Simulation summary

Formula	Space group	Case	Method	Remark	Result
Mg2Cd3Se5	I-4m2, tetragonal	N incorporated on the Se sublattice (N_Se), site 4f at 0 0.5 0.65, in the growth that favours it most	r2SCAN+rVV10 with HSE06 band edges	further charges may be stable	formation energy with Fermi level in mid gap 2.48 eV
Ag2CdSiSe2S2(110) surface	C2, monoclinic	half a layer of Cd termination above S, from the bulk band edges	DFT-r2SCAN	-	electron affinity 4.45 eV
Ho3Co2Ge3(100) surface	Cmcm, orthorhombic	Ho3Co2Ge3 termination above Ho3Co2Ge3	DFT-r2SCAN	4f moments left out	moment within spheres of topmost atoms (Co) 1.72 μB
Mn3Al2B2	Cmmm	(010) surface, ending in half a plane of Mn over Al	DFT-r2SCAN	-	outer atoms move out from slab middle (Mn) 0.05 Å
α-quartz silica	-	S_i migration, neutral charge state	DFT-HSE06	-	migration barrier (along [0 0 1]) 1.02 eV
Pt3CuAg2	P-3m1	(10-11) surface, ending in half a plane of Cu over Pt	DFT-r2SCAN	-	work function 4.96 eV
monoclinic zirconium dioxide	P21/c, monoclinic	N–N complex (N_O–N_O)	DFT-r2SCAN	-	lowest energy found relative to the nearest pair (charge -2, 3.66 Å apart) -0.02 eV; lowest energy found relative to the nearest pair (charge -2, 3.88 Å apart) -0.05 eV
ZrCu2P2(0001) surface	P-3m1, trigonal	Cu termination above P	DFT-r2SCAN	-	outer atoms move out from slab middle (Cu) -0.36 Å